L10 TiGa, biaxially strained by +1.2% in the (001) plane; DFT-PBEsol; unit-cell edge length a 2.813 angstrom; lattice constant c 3.860 angstrom; crystallographic density Dx 6.392 g/cc; average nearest-neighbour interatomic distance 2.772 angstrom; shortest Ga–neighbor distance in the first coordination shell 2.772 angstrom; maximum first-shell bond length around gallium 2.813 angstrom
PtSTe (Cm); PBE+D3(BJ); calculated bandgap 0.00 eV
ordered Zr₀.₅Ti₀.₅O₂ (I4̄m2), in the HfZrO₄ lattice; DFT-PBEsol; lowest optical-branch frequency at the BZ center (negative for an imaginary mode) -262.4 cm^-1; average high-frequency dielectric constant 5.720; n∞ (orientational average) 2.392; Δn (ne − no) -0.133 [experiment: Zr0.5Ti0.5O2 (Pbcn): refractive index 2.2 (film, at 500 nm)]
TiHfCN (P4/mmm), biaxially strained by -1% in the (001) plane; PET-MAD-S 1.6 (machine-learned potential); E(ε) − E(0) 4.352 meV atom⁻¹; mean in-plane normal stress in the tension-positive convention -6.513 GPa
CrTaN₂ (Cm); DFT-PBEsol (remark: not the ground state); magnetic moment 0.43 μ_B/atom
Li2CdZnP2 (R3m), -4.5% uniaxial strain along [1-100]; DFT-PBE; average electron effective mass 0.11 m_0
ZnTeO4 (F-43m); HSE06@PBE; calculated smallest valence-to-conduction band gap at the same k-point 3.595 eV
TiWO₅ (I4mm), in the HfWO₅ lattice; HSE03; calculated bandgap 1.55 eV
SnTeO₄ (Cmmm); GW (G0W0 from PBE); calculated bandgap 1.34 eV
Mg₂CdWTe₆ (Imm2); DFT-PBEsol; unit-cell edge length a 8.485 angstrom; b 8.734 angstrom; lattice constant c 9.839 angstrom; crystallographic density Dx 5.058 g/cc; average nearest-neighbour interatomic distance 2.675 angstrom; shortest distance between tungsten and a neighbouring atom 2.614 angstrom
SnSi7C8 (P3m1); PET-OMAD-S (machine-learned potential); heat of formation -0.07 eV/atom
TiCd2 (P63/mmc); DFT-PBEsol; density of states within about 0.4 eV of the Fermi energy 0.767 states/eV per atom; spin polarisation near the Fermi level -5.22 %; maximum spin magnetic moment on a single atom 1.178 μ_B
CaCrF4 (I4/mcm), spins alternating (101) planes; DFT-HSE06; magnetic moment 0.00 μ_B/atom
CoNiCuAl₃ (Amm2); AM05; calculated bandgap 0.00 eV
RhCo₇ (C2/m); PET-OMat-S (machine-learned potential); modulus of rigidity (Hill average) 88.09 GPa; Young's modulus (Voigt–Reuss–Hill average) 224.3 GPa; VRH Poisson's ratio 0.273; aggregate compressional wave velocity VP 5.482 km s⁻¹; isotropic aggregate VS 3.063 km s⁻¹; Debye temperature from elastic wave velocities 451.2 K
AlBAs2 (R3m), +3% uniaxial strain along [0001], other dimensions held; DFT-PBE; calculated bandgap 0.26 eV